Pt4ZnB2 in P-3m1; r²SCAN; magnetic moment: 0.00 μB/atom
Rb2PbZnS4 in I-42m; r²SCAN; magnetic moment: 0.00 μB/atom
Mg₂TaAlB₈ in P6/mmm; r²SCAN; magnetic moment: 0.00 μB/atom
chalcopyrite ZnSiSb₂; HSEsol; magnetic moment: 0.00 μB/atom
ordered ZnSe₀.₅S₀.₅ in P4̄m2; r²SCAN; magnetic moment: 0.00 μB/atom
MgIn₂GeN₄ in Pc; r²SCANh; magnetic moment: 0.00 μB/atom
CuAuAs₂Te₂ in Cc; r²SCAN; magnetic moment: 0.00 μB/atom
ScGaO₃ in P6₃/mmc; HSE; magnetic moment: 0.00 μB/atom